Computed values

Crystal, System, Theory, Remark, Mean energy of the second-lowest majority-spin Ta d level in the conduction band (above the valence band edge) [eV], Bottom of the second-lowest majority-spin Ta d level in the conduction band (above the valence band edge) [eV], Top of the second-lowest majority-spin Ta d level in the conduction band (above the valence band edge) [eV], Filling of the second-lowest majority-spin Ta d level in the conduction band [%], Share on Ta of the second-lowest majority-spin Ta d level in the conduction band [%]
tantalum-doped R3m InGaZnO4 with a dopant concentration of 3.1×10²¹ cm⁻³ (25% of the gallium sites), "crystal with Ga and Zn in separate layers, periodic array of neutral dopants, at the undoped r2SCAN lattice, no spin-orbit coupling", TASK on r²SCAN geometries, not checked against measurements, 5.61, 5.18, 5.96, 0.0, 57
C2/m β-Ga2O3 with 2.5% Ta substitution on the Ga sublattice (9.5×10²⁰ dopants/cm³), "periodic array of neutral dopants, site beside 6 O, at the undoped r2SCAN lattice, no spin-orbit coupling", r²SCAN, not checked against measurements, 4.68, 4.56, 4.93, 0.0, 69
β-Ga2O3 (C2/m) with Ta on 8.33% of the Ga sites (3.2×10²¹ cm⁻³), "periodic array of neutral dopants, site beside 6 O, at the undoped r2SCAN lattice, no spin-orbit coupling", r²SCAN, "not checked against measurements; dopant states pin the Fermi level, so the carrier count is an estimate", 4.86, 4.46, 5.14, 17, 70